We ran G0W0@ωB97X-D3(BJ)//ωB97X-D3(BJ) on gaseous SiH(OMe) (name: hydrido(methoxo)silicon) (remark: not checked against measurements) and found that its binding energy of occupied level 7, counted from the highest, with levels of like energy grouped is 23.0 eV and its binding energy of occupied level 8, counted from the highest, with levels of like energy grouped is 31.5 eV.

When an interstitial iridium atom in zinc-blende gallium(III) arsenide [No. 216] (charge +2, spin 1/2, about Cs symmetry, nucleus: As with 1 Ir at 2.42 Å and 3 Ga at 2.47 to 2.51 Å, 2.42 Å from the atom with the most spin, mean of 2 alike) is calculated with HSE06 hybrid DFT (remark: rough, as it's sensitive to the k-mesh; the isotropic part lacks core polarization; in a test radical the isotropic part was over 25% off the all-electron value), the arsenic-75 hyperfine tensor eigenvalue with the smallest absolute value is -1.26 MHz, the ⁷⁵As principal hyperfine coupling constant of intermediate magnitude is -11.3 MHz and the largest-magnitude principal value of the ⁷⁵As hyperfine tensor is 39.7 MHz.

When the gas-phase dissociative ionization e⁻ + AsH2(SMe) → AsH2 + SMe⁺ (rearranged) + 2 e⁻ is calculated with PBE0-D3(BJ)//ωB97X-D3(BJ) (remark: not checked against measurements), the thermodynamic threshold energy at 0 K is 10.45 eV.

We ran HSE06 ΔSCF on r2SCAN geometries on an O atom (neighbours In at 2.15 Å (which has 5 O), In at 2.16 Å (5 O), In at 2.16 Å (4 O), In at 2.52 Å (5 O); 2.48 Å from the defect) at an O vacancy holding one H (charge -1; as H on metal; the missing O was bonded to 3 In and 1 Ga; nearest metals In at 1.8 Å, Ga at 1.9 Å, In at 2.4 Å, In at 2.8 Å and In at 3.4 Å) in a-InGaZnO (In:Ga:Zn = 10:1:1) (remark: not checked against measurements; a learned potential made the glass; it may ionize in a larger cell; metals trap two of the electrons, and in HSE06 such forms are almost never as stable as charge +1; without the cell's charged background, about 0.2 eV higher per unit of positive charge) and found that its O 1s BE shift vs. mean O BE of the defect-free film is -0.25 eV.